Simulation summary

crystal	space group	case	method	result	expt.
β-HgS	No. 216	uniaxially strained by -3.6% along [111]	r2SCAN	unit-cell parameter a 5.914 Å; ρ 7.484 g/cm³; mean distance to the closest neighbouring atom 2.559 Å; minimum first-shell distance around S 2.559 Å; maximum first-shell S–neighbour separation r<sub>max</sub> 2.574 Å; strain averaged over the two transverse directions 1.143 %	unstrained HgS (zincblende, F-43m): a = 5.85 Å (300 K); unstrained HgS (β (black), F-43m): density = 7.73 g/cm³ (powder)
Zn<sub>7</sub>CuO<sub>8</sub>	No. 123	+1% (110) biaxial strain	r2SCAN	unit-cell parameter a 4.276 Å; lattice constant c 8.550 Å; ρ 6.898 g/cm³; mean distance to the closest neighbouring atom 2.127 Å; minimum first-shell distance around Cu 2.115 Å; maximum first-shell Cu–neighbour separation r<sub>max</sub> 2.138 Å	-
Hf<sub>4</sub>CN<sub>2</sub>	No. 2	-	r2SCAN	unit-cell parameter a 3.222 Å; unit cell dimension b 5.522 Å; lattice constant c 6.191 Å; ρ 13.19 g/cm³; mean distance to the closest neighbouring atom 2.230 Å	-
Mg<sub>2</sub>ScPd<sub>9</sub>	No. 166	-	r2SCAN	unit-cell parameter a 5.164 Å; lattice constant c 26.45 Å; ρ 8.575 g/cm³; mean distance to the closest neighbouring atom 2.695 Å; minimum first-shell distance around Sc 2.981 Å; maximum first-shell Sc–neighbour separation r<sub>max</sub> 2.981 Å	-
CoVO4	Cmmm	+2% biaxial strain in the (100) plane	r2SCAN	unit-cell parameter a 6.122 Å; unit cell dimension b 6.372 Å; lattice constant c 2.885 Å; ρ 5.131 g/cm³; mean distance to the closest neighbouring atom 1.878 Å; minimum first-shell distance around O 1.859 Å	-
NiRuF<sub>6</sub>	No. 149	-	r2SCAN	unit-cell parameter a 4.816 Å; lattice constant c 4.606 Å; ρ 4.914 g/cm³; mean distance to the closest neighbouring atom 1.942 Å; minimum first-shell distance around Ru 1.935 Å; maximum first-shell Ru–neighbour separation r<sub>max</sub> 1.935 Å	-
HfTiZr<sub>4</sub>Si<sub>4</sub>	No. 83	-	r2SCAN	unit-cell parameter a 6.965 Å; lattice constant c 3.730 Å; ρ 6.458 g/cm³; mean distance to the closest neighbouring atom 2.621 Å; minimum first-shell distance around Ti 2.738 Å; maximum first-shell Ti–neighbour separation r<sub>max</sub> 2.738 Å	-
NpCu<sub>4</sub>Al<sub>8</sub>	No. 139	-	PBEsol	unit-cell parameter a 8.739 Å; lattice constant c 5.054 Å; ρ 6.085 g/cm³; mean distance to the closest neighbouring atom 2.609 Å; minimum first-shell distance around Np 3.019 Å; maximum first-shell Np–neighbour separation r<sub>max</sub> 3.338 Å	-
ZrPt2S6	C2/m	-	r²SCAN+rVV10	unit-cell parameter a 13.23 Å; unit cell dimension b 3.588 Å; lattice constant c 7.930 Å; ρ 6.157 g/cm³; mean distance to the closest neighbouring atom 2.415 Å; lattice angle β of the conventional cell 105.1 °	-
WCo<sub>3</sub>Si<sub>5</sub>	No. 119	-0.8% (001) biaxial strain	r2SCAN	unit-cell parameter a 3.775 Å; lattice constant c 16.48 Å; ρ 7.086 g/cm³; mean distance to the closest neighbouring atom 2.321 Å; minimum first-shell distance around W 2.336 Å; maximum first-shell W–neighbour separation r<sub>max</sub> 2.336 Å	-
C<sub>4</sub>H<sub>6</sub>As<sub>10</sub>	No. 14	under 2 GPa pressure	r²SCAN+D3(BJ)	unit-cell parameter a 3.940 Å; unit cell dimension b 15.07 Å; lattice constant c 10.30 Å; ρ 4.365 g/cm³; mean distance to the closest neighbouring atom 1.695 Å; minimum first-shell distance around As 1.510 Å	-
Sn<sub>3</sub>PbO<sub>8</sub>	No. 6	-2% (001) biaxial strain	r2SCAN	unit-cell parameter a 5.334 Å; unit cell dimension b 3.308 Å; lattice constant c 8.314 Å; ρ 7.828 g/cm³; mean distance to the closest neighbouring atom 2.100 Å; minimum first-shell distance around Sn 2.057 Å	-
CdHgZn2Te4	Pm	+1.2% biaxial strain in the (001) plane	HSE06	unit-cell parameter a 7.483 Å; unit cell dimension b 4.532 Å; lattice constant c 7.676 Å; ρ 6.086 g/cm³; mean distance to the closest neighbouring atom 2.723 Å; minimum first-shell distance around Te 2.682 Å	-
SO<sub>2</sub>Cl<sub>2</sub>	No. 43	under 4 GPa pressure	HSE06+D3	unit-cell parameter a 9.568 Å; unit cell dimension b 13.84 Å; lattice constant c 5.349 Å; ρ 2.531 g/cm³; mean distance to the closest neighbouring atom 1.629 Å; minimum first-shell distance around O 1.406 Å	-
Sr<sub>2</sub>BiSbO<sub>4</sub>BrCl	No. 6	-	HSE06	unit-cell parameter a 7.016 Å; unit cell dimension b 4.212 Å; lattice constant c 7.814 Å; ρ 5.083 g/cm³; mean distance to the closest neighbouring atom 2.326 Å; lattice angle β of the conventional cell 104.1 °	-
TiBr<sub>2</sub>Cl	No. 38	-1% (100) biaxial strain	HSE06+D3	unit-cell parameter a 5.884 Å; unit cell dimension b 11.33 Å; lattice constant c 6.688 Å; ρ 3.623 g/cm³; mean distance to the closest neighbouring atom 2.464 Å; minimum first-shell distance around Br 2.502 Å	-
LaMnSbO<sub>6</sub>	No. 149	+1% (0001) biaxial strain	PBEsol	unit-cell parameter a 5.174 Å; lattice constant c 5.122 Å; ρ 5.756 g/cm³; mean distance to the closest neighbouring atom 1.978 Å; minimum first-shell distance around Mn 1.909 Å; maximum first-shell Mn–neighbour separation r<sub>max</sub> 1.909 Å	-
NpCl<sub>3</sub>	No. 176	-	PBEsol	unit-cell parameter a 7.284 Å; lattice constant c 4.194 Å; ρ 5.917 g/cm³; mean distance to the closest neighbouring atom 2.850 Å	a = 7.42, c = 4.282 Å (hexagonal), density = 5.58 g/cm³
Hg<sub>2</sub>SnGeSb<sub>3</sub>P	No. 1	under 2 GPa pressure	PBEsol	unit-cell parameter a 6.170 Å; unit cell dimension b 6.198 Å; lattice constant c 7.408 Å; ρ 7.075 g/cm³; mean distance to the closest neighbouring atom 2.516 Å; minimum first-shell distance around Sb 2.619 Å	-
PbBi<sub>2</sub>Te<sub>2</sub>Se<sub>2</sub>	No. 10	uniaxially strained by -1.5% along [100]	r²SCAN+rVV10	unit-cell parameter a 7.334 Å; unit cell dimension b 4.344 Å; lattice constant c 14.34 Å; ρ 7.710 g/cm³; mean distance to the closest neighbouring atom 2.995 Å; minimum first-shell distance around Se 2.831 Å	-
Co3Pd5	P4/mmm	-	PBEsol	unit-cell parameter a 2.666 Å; lattice constant c 14.81 Å; ρ 11.19 g/cm³; mean distance to the closest neighbouring atom 2.582 Å	-
TaW<sub>3</sub>	No. 71	-	r2SCAN	unit-cell parameter a 3.200 Å; unit cell dimension b 4.519 Å; lattice constant c 9.065 Å; ρ 18.56 g/cm³; mean distance to the closest neighbouring atom 2.754 Å; minimum first-shell distance around W 2.749 Å	-
CuSn2O3	P4mm	+0.75% uniaxial strain along [110]	r²SCAN+D3(BJ)	unit-cell parameter a 3.815 Å; lattice constant c 13.17 Å; ρ 6.045 g/cm³; mean distance to the closest neighbouring atom 2.081 Å; minimum first-shell distance around Sn 2.201 Å; maximum first-shell Sn–neighbour separation r<sub>max</sub> 2.241 Å	-
InGa<sub>7</sub>Se<sub>5</sub>S<sub>3</sub>	No. 156	under 4.5 GPa pressure	HSE06+D3	unit-cell parameter a 3.647 Å; lattice constant c 30.16 Å; ρ 5.228 g/cm³; mean distance to the closest neighbouring atom 2.398 Å; minimum first-shell distance around S 2.336 Å; maximum first-shell S–neighbour separation r<sub>max</sub> 2.454 Å	-